With PBEsol with a finer k-mesh on r2SCAN+rVV10 geometries, we obtain for a shorted BaTiO3 FeCAP (P4mm phase, (001) orientation) with SrO-terminated SrRuO3(001) on both sides (ferroelectric thickness 17 cation layers, TiO2 terminal planes, -2% strain along both in-plane axes, cubic perovskite SrRuO3 contacts strained to match the film, ideally abrupt interfaces, one domain) (remark: the same calculation in r2SCAN+rVV10 missed its lab check; sensitive to spin; a band edge is near the Fermi level in r2SCAN+rVV10, so carriers may spill into the film; includes any change in the interface's bonding) a ΔΦB for electrons (P away from electrode − P toward electrode) of 1.09 eV.
Calculations on W at the fcc Cu Σ5 (310)[001] symmetric tilt GB (one solute per 0.81 nm² of GB, occupying the Cu site that is most compressed) with r2SCAN (remark: this method missed its lab check) yield a solute segregation energy, referenced to a substitutional site in bulk Cu (negative values favour segregation) of 0.39 eV.